First-principles data

Crystal	Case	Functional	Remark	Result
α-cristobalite SiO2(101) with 4.9 single silanols per nm²	reaction O-SiMe3* + Si2Cl6 → O-Si(SiCl3)Cl2* + SiMe3Cl (inhibitor's displacement; following O-H* + SiMe3(NMe2) → O-SiMe3* + HNMe2; the grafted Si is bonded to one O of the surface; SiCl3 = trichlorosilyl), 1.63 nm² cell	ωB97M-V//r²SCAN+rVV10	not checked against measurements	activation barrier (from the adsorbed state) 2.83 eV; transition-state energy (relative to the separated reactants) 2.13 eV; reverse barrier (from the adsorbed products) 3.00 eV; overall barrier (largest rise from any state to a later one, desorption included) 2.83 eV
Si(100)-(2×1), with one H on each dimer atom	etch step (*Si)SiCl3 + Cl(g) → *Si• + SiCl4(g) (Cl• breaking the last Si-Si back bond; once the site has reacted with 2 HCl), 1.18 nm² cell	r²SCAN+rVV10	this method missed its lab check on barriers; a barrierless path may exist; its electronic state is in doubt; semilocal DFT tends to lower or remove radicals' barriers; the saddle covers only a later part of the step	activation barrier (from the start of the path) 0.11 eV; overall barrier (largest rise from any state to a later one, desorption included) 0.34 eV